DFT results

gas-phase reaction MoO2Br2 + SiCl(OSiH3)3 → MoO2BrCl + SiBr(OSiH3)3, second reactant: a molecular model of a chloride; surface modeled: silica; PBE0-D3(BJ)//ωB97X-D3(BJ) (remark: not checked against measurements); ΔH‡ (298 K, singlet path, vs. separated reactants) 102.1 kJ/mol
gas-phase reaction Ga(OEt)3 + H2S → Ga(OEt)2(SH) + EtOH; PBE0-D3(BJ) (remark: not checked against measurements; the reactants first form a complex; the barrier from the reactants' complex may be much higher); ΔH‡ (298 K), one step, relative to separated reactants -33.0 kJ/mol; entropy of activation at 298 K and 1 bar (elementary step, from separated reactants) -155 J/(mol K)
gas-phase conversion of WOCl4 to WO(SiH3)Cl3 via silylation by SiH4 with release of HCl; CCSD(T)//ωB97X-D3(BJ) (ωB97X-V for some structures) (remark: not checked against measurements; its basis overbinds saddles with such heavy atoms, so the barrier is probably too low); ΔH‡ (298 K, singlet path, vs. separated reactants) 129.5 kJ/mol
the gas-phase reaction MoF6 + H2O → MoF5(OH) + HF; CCSD(T)//PBE0-D3(BJ) (remark: not checked against measurements; the barrier from the reactants' complex may be much higher); ΔH‡ (298 K), one step, relative to separated reactants 62.5 kJ/mol
gas-phase reaction InCl2(NEt2) → InCl2(NHEt) + C2H4; r2SCAN-D4//PBE0-D3(BJ) (remark: not checked against measurements; the program warned about an electronic state); ΔH‡_298K for a single step 234.9 kJ/mol
gas-phase reaction S(OiPr)2 → S(OH)(OiPr) + propene; ωB97M(2)//PBE0-D3(BJ) (remark: not checked against measurements); ΔH‡_298K for a single step 236.0 kJ/mol
gas-phase reaction AlI3 + H2O → AlI2(OH) + HI; r2SCAN-D4//PBE0-D3(BJ) (remark: not checked against measurements; the saddle lies below the separated products; the reactants first form a complex; the barrier from the reactants' complex may be much higher); ΔH‡ (298 K), one step, relative to separated reactants -15.2 kJ/mol
gas-phase reaction Hf(OEt)4 → HfH(OEt)3 + MeCHO; PBE0-D3(BJ)//ωB97M-V (remark: not checked against measurements; the saddle lies below the separated products); ΔH‡_298K for a single step 203.6 kJ/mol
gas-phase reaction RuCp(allyl)(CO) + H2 → RuCpH(CO) + propene; PBE0-D3(BJ) (remark: not checked against measurements; oxidative addition wasn't searched); ΔH‡ (298 K), one step, relative to separated reactants 172.1 kJ/mol; entropy of activation at 298 K and 1 bar (elementary step, from separated reactants) -101 J/(mol K)
the gas-phase reaction CoCp2 + HF → CoCpF + CpH; ωB97M-V//PBE0-D3(BJ) in PySCF (remark: not checked against measurements; unsure, as CCSD(T) disagrees; a ground state's spin is unsure; the products need a change of spin; the barrier from the reactants' complex may be much higher); ΔH‡ (298 K), one step, relative to separated reactants 83.6 kJ/mol
gas-phase reaction P(OEt)3 + H2O → P(OH)(OEt)2 + EtOH; PBE0-D3(BJ) (remark: not checked against measurements; the barrier from the reactants' complex may be much higher); ΔH‡ (298 K), one step, relative to separated reactants 149.8 kJ/mol; entropy of activation at 298 K and 1 bar (elementary step, from separated reactants) -163 J/(mol K)
the gas-phase protolysis WCl5 + CH3OH → W(CH3O)Cl4 + HCl; r2SCAN-D4//ωB97X-D3(BJ) (remark: the same calculation in ωB97M-V missed its lab check on activation energies; strong spin-orbit coupling is left out); enthalpy barrier at 298 K with respect to the free reactants on the doublet potential energy surface -23.1 kJ/mol